First-principles data

Crystal & Symmetry & Case & measured & Theory & Result \\
\hline
(011)-oriented AlFe$_{24}$Ti$_{6}$Si$_{17}$ surface & Immm & non-spin-polarized & - & DFT (r2SCAN) & specific surface energy 2.9 J m⁻² \\
(201)-oriented SiTeSe surface & P2$_{1}$/m & - & - & r2SCAN+rVV10 & specific surface energy 0.2 J m⁻² \\
YMnBO5 & P-1 & - & - & r2SCAN+U & net spin moment 0.0 Bohr magnetons per atom \\
VSiSe$_{3}$ & R$\bar{3}$ & - & - & r2SCAN+rVV10 & formation energy -0.7 eV atom⁻¹ \\
CdGa2SnSb4 & I-4 & - & - & r2SCAN+rVV10 & formation energy -0.1 eV atom⁻¹ \\
Nb$_{2}$Cu$_{3}$N$_{3}$S & P3m1 & - & - & r2SCAN+rVV10 & net spin moment 0.0 Bohr magnetons per atom \\
B2S3 & Cm & - & B2S3 (phase not stated): band gap 3.7 eV & GW (G0W0@HSE06) & theoretical energy gap 4.6 eV \\
Ta$_{2}$MgN$_{4}$ & P$\bar{3}$m1 & - & - & DFT (r2SCAN) & theoretical density 8.38 g/cm³; signed distance to the hull of all other phases (positive above) 122 meV per atom; atomisation energy per atom 6.43 eV atom⁻¹ \\